First-principles data

rhombohedral Rb4PbP2 (R-3m, rhombohedral) | r2SCAN+SOC | average DOS within approximately ±0.2 eV of the Fermi level 1.137 states/eV per atom
trigonal Ga2AlPSb2 (P3m1, trigonal) | DFT-LDA | average DOS within approximately ±0.2 eV of the Fermi level 0.044 states/eV per atom
tetragonal Au3Al (P4/mmm, tetragonal) | r2SCAN+SOC | average DOS within approximately ±0.2 eV of the Fermi level 0.315 states/eV per atom
RuPt (P4/mmm) | HISS | average DOS within approximately ±0.2 eV of the Fermi level 0.933 states/eV per atom | mean magnitude of the group velocity on the Fermi surface 6.170 10⁵ m/s
tetragonal W3Ge (P4/mmm, tetragonal) | r2SCAN meta-GGA | average DOS within approximately ±0.2 eV of the Fermi level 0.693 states/eV per atom | mean magnitude of the group velocity on the Fermi surface 4.977 10⁵ m/s | intraband plasma frequency ω_p (isotropic average) 6.479 eV | in-plane Drude plasma frequency 6.312 eV | c-axis unscreened plasma energy 6.800 eV | mean ρ_0 × λ over crystal directions 7.519 10⁻¹⁶ Ω m²
hexagonal Sc3IrRh2Ga3 (P-62m, hexagonal) | r2SCAN meta-GGA (remark: doubtful) | average DOS within approximately ±0.2 eV of the Fermi level 0.573 states/eV per atom
hexagonal ScZrSnN (P-6m2, hexagonal), keeping the ScTiSnN lattice | HISS | average DOS within approximately ±0.2 eV of the Fermi level 0.225 states/eV per atom
cubic BeAlB (F-43m, cubic) | r2SCAN+SOC | average DOS within approximately ±0.2 eV of the Fermi level 0.017 states/eV per atom
hexagonal Ti4Ga3 (P6/mmm, hexagonal) | r2SCAN+D3(BJ) | average DOS within approximately ±0.2 eV of the Fermi level 0.378 states/eV per atom
cubic PdZn3N (Pm-3m, cubic), keeping the PdCu3N lattice | HSE06 hybrid DFT | average DOS within approximately ±0.2 eV of the Fermi level 0.278 states/eV per atom
tetragonal BaMgCu (P4/nmm, tetragonal), keeping the BaMgAu lattice | optB86b-vdW | average DOS within approximately ±0.2 eV of the Fermi level 0.810 states/eV per atom
tetragonal Ga4Pb (I4/m, tetragonal), keeping the Al4Pb lattice | PBEsol+D3(BJ) | average DOS within approximately ±0.2 eV of the Fermi level 0.407 states/eV per atom
tetragonal SrPbP (P4/nmm, tetragonal), external pressure of 3 GPa | DFT (PBEsol) | average DOS within approximately ±0.2 eV of the Fermi level 0.249 states/eV per atom
tetragonal TaVNbRu (P4mm, tetragonal), keeping the TaVMoRu lattice | optB88-vdW | average DOS within approximately ±0.2 eV of the Fermi level 0.695 states/eV per atom | mean magnitude of the group velocity on the Fermi surface 4.037 10⁵ m/s
trigonal In7Sn2 (P-31m, trigonal), (11-20) plane strained biaxially by -0.8% | HSE06 hybrid DFT (remark: doubtful) | average DOS within approximately ±0.2 eV of the Fermi level 0.411 states/eV per atom
orthorhombic BaPdZn2Ge (Imm2, orthorhombic), external pressure of 2 GPa | rev-vdW-DF2 | average DOS within approximately ±0.2 eV of the Fermi level 0.408 states/eV per atom
Zn5InGe (P4/mmm) | HSE06 hybrid DFT | average DOS within approximately ±0.2 eV of the Fermi level 0.238 states/eV per atom
NbSnS2Se2 (P-6m2), at 1.5 GPa | TASK | average DOS within approximately ±0.2 eV of the Fermi level 0.596 states/eV per atom
cubic Y3Ga (Pm-3m, cubic) | DFT (PBEsol) | average DOS within approximately ±0.2 eV of the Fermi level 1.204 states/eV per atom | mean magnitude of the group velocity on the Fermi surface 2.918 10⁵ m/s | intraband plasma frequency ω_p (isotropic average) 3.802 eV | mean ρ_0 × λ over crystal directions 11.84 10⁻¹⁶ Ω m²
rhombohedral InGaAsSb (R3m, rhombohedral) | DFT-LDA | average DOS within approximately ±0.2 eV of the Fermi level 0.066 states/eV per atom
tetragonal Ca2AgIn (P4/mmm, tetragonal) | HSEsol | average DOS within approximately ±0.2 eV of the Fermi level 0.475 states/eV per atom
orthorhombic Ba2Zn4AlGaPb2 (Amm2, orthorhombic) | DFT-LDA (remark: doubtful) | average DOS within approximately ±0.2 eV of the Fermi level 0.383 states/eV per atom
trigonal WIr2Si2 (P-3m1, trigonal) | WC | average DOS within approximately ±0.2 eV of the Fermi level 0.722 states/eV per atom
tetragonal CuSc2InN (P4/mmm, tetragonal) | N12 | average DOS within approximately ±0.2 eV of the Fermi level 0.475 states/eV per atom